Computed values

Q: What does HSE06 give for a regular Si atom (as a self-trapping site) near the interface of HfO2/SiO2 on Si(001) (2.5 Å into the amorphous SiO2 from interface 4, the lower (001) face of Si against SiO2, at a site bonded to 4 O, Fermi level at the VBM of Si) (remark: one site in one model; not checked against measurements)?
A: The formation energy for charge 0 with the neutral as-built site as zero is 0.00 eV.